Calculated properties

(110) Cr1 Nb3 surface (Fm-3m), 11.2 Å film
functional: DFT-LDA
density of states within about 0.2 eV of the Fermi level: 1.239 states/eV per atom

F5 Ni1 Sc1 (C2/c), neutral F_i, 28-atom cell
functional: DFT (PBEsol)
remark: not the ground state
net spin moment of the cell: 9 μB
largest spin moment on one atom: 1.868 μB

Hf1 K3 O9 Ta2 (P-3m1), W_Ta, 1 in 6
functional: DFT (PBEsol)
density of states within about 0.4 eV of the Fermi level: 0.361 states/eV per atom

molybdenum mononitride (P3m1), H_N, 1 in 18
functional: DFT-LDA
density of states within about 0.4 eV of the Fermi level: 0.489 states/eV per atom

Ba2 P1 (Fd-3m)
functional: HSE06 hybrid DFT
remark: doubtful: it includes the strain energy of another functional's geometry
formation energy: -0.97 eV/atom

(110) Co2 Fe1 Ni2 Pt5 surface (P4/mmm), 7.6 Å film
functional: r2SCAN meta-GGA
calculated band gap: 0.00 eV

As3 Cd2 P1 Si2 (C2)
functional: r2SCAN meta-GGA
static dielectric constant: 13.4

(11-20) As1 Te2 Tl1 surface (R3m), 10.4 Å film
functional: optB88-vdW
electron affinity: 3.75 eV

ScTaN2 (P63/mmc), (11-20) surface, 4.6 Å film
functional: r2SCAN meta-GGA
work function: 3.51 eV

Ag1 Au1 Sc1 Y1 (F-43m)
functional: r²SCAN+D3(BJ)-ATM
volume: 21.2 Å³/atom

Al3 Ga3 In2 P8 (Pm), Ti_Al (site 2 of 3), 1 in 6
functional: r2SCAN meta-GGA
net spin moment of the cell: 1 μB
largest spin moment on one atom: 0.780 μB

Bi1 I1 O3 Te1 (P21/c)
functional: GW (G₀W₀@r²SCAN)
calculated widest gap near the Fermi level: 4.082 eV
calculated gap between filled and empty levels: 4.082 eV

In1 Mg1 Sc2 (P4/mmm), Zn_In, 1 in 8
functional: r2SCAN meta-GGA
remark: doubtful: the average over energy may be far from the value at the Fermi level itself, and can even change the other way
density of states within about 0.4 eV of the Fermi level: 0.794 states/eV per atom

Sc3Cu2 (P4/mmm), (110) surface, 9.1 Å film
functional: HSE06 hybrid DFT
density of states within about 0.2 eV of the Fermi level: 0.749 states/eV per atom

carborundum (R3m), two-dimensional (2D) nanosheet, 3 layers
functional: rVV10
remark: doubtful
electron affinity: 2.91 eV
measured: SiC (phase not stated): electron affinity 4 eV

(11-20) K1 Lu1 O2 surface (P63/mmc), 6.7 Å film
functional: optPBE-vdW
remark: doubtful: it includes the strain energy of another functional's geometry
surface energy: 1.16 J/m2

In2GeSTe2 (I4mm)
functional: HSE06 hybrid DFT
density of states within about 0.2 eV of the Fermi level: 0.406 states/eV per atom

Au1 Nb5 Pd4 (P4/mmm)
functional: r2SCAN meta-GGA
density of states within about 0.2 eV of the Fermi level: 0.765 states/eV per atom

Hf2ZrNbN4 (R-3m), (11-20) surface, 6.3 Å film
functional: r²SCAN+D3(BJ)
surface energy: 3.12 J/m2

Ga2 Pd1 Rh1 Ti2 (P-6m2), neutral Rh_Ga (next to 3 Pd, 2 Rh and 6 Ti), 36-atom cell
functional: DFT (PBEsol)
density of states within about 0.4 eV of the Fermi level: 0.619 states/eV per atom

tribarium silicate (I4/mcm), Ti_Ba (8-fold site), 1 in 12
functional: DFT (PBEsol)
substitution energy: 2.62 eV

Ba1 Bi2 F12 (P-1), two-dimensional (2D) nanosheet, 1 layer
functional: rVV10
cleavage energy: 0.30 J/m2

Hg1 Te3 Zn2 (C2), Ag_Hg, 1 in 4
functional: HSE06 hybrid DFT
calculated widest gap near the Fermi level: 0.767 eV
calculated gap between filled and empty levels: 0.000 eV

Al1 Ni1 P1 Pd4 (P4/mmm), Cu_Pd, 1 in 16
functional: HSE06 hybrid DFT
substitution energy: 1.00 eV